Simulation summary

* reaction 4/3 RuOF4(g) + 4/3 SiH4(g) → Ru(s) + 1/3 RuO4(g) + 4/3 SiF4(g) + 8/3 H2(g): CCSD(T) with measured sublimation enthalpies change in enthalpy on reaction, ΔH, at 298 K -13.31 eV
* reaction Ir(MeCp)(chd)(g) + 63/2 H2O2(g) → Ir(s) + 12 CO2(g) + 39 H2O(g), chd: 1,3-cyclohexadiene: ωB97M-V with measured sublimation enthalpies (remark: this method missed its lab check) change in enthalpy on reaction, ΔH, at 298 K -103.17 eV
* reaction Rh(C2H4)2Cp(g) + 1/2 H2(g) → Rh(s) + CpH(g) + 2 C2H4(g): CCSD(T) with measured sublimation enthalpies change in enthalpy on reaction, ΔH, at 298 K 0.20 eV
* molybdenum film growth reaction MoCl4(g) + 2 SiH4(g) → Mo(s) + 2 SiCl2(g) + 4 H2(g): ωB97M-V with measured sublimation enthalpies (remark: this method missed its lab check) change in enthalpy on reaction, ΔH, at 298 K -0.88 eV
* reaction Al(CH3CH(CH2)CH3)3(g) + Rh(CH2CHCH2)(CO)2(g) → RhAl(s) + 3 CH3C(CH2)CH3(g) + 1/2 CH3CHCH2(g) + 1/2 CH2CCH2(g) + 2 CO(g) + 3/2 H2(g): ωB97M(2) with measured sublimation enthalpies and rev-vdW-DF2's formation energy of the solid (remark: the same calculation in ωB97M-V missed its lab check) change in enthalpy on reaction, ΔH, at 298 K 1.01 eV